Calculated properties

With r2SCAN+rVV10, we obtain for a surface O atom (bonded to 2 Ti, and to Ti of the adsorbate; 1.1 Å below the adsorbate-free surface's top heavy atom) beside the adsorbed product of the step O-TiBr3* + H2O → O-TiBr2(OH)* + HBr (earlier: TiBr4 binds at O-H and loses Br as HBr) on anatase TiO₂(001) hydroxylated to 4.7 terminal OH groups/nm² (coverage 0.78 × 10¹⁴ cm⁻²) (remark: the real surface's full reconstruction is left out; the product may have lower forms) a smallest bond length d(O–Ti) of 1.86 angstrom, a largest bonded O–Ti distance of 2.09 angstrom and an O–Ti(ads) bond length of 1.97 angstrom.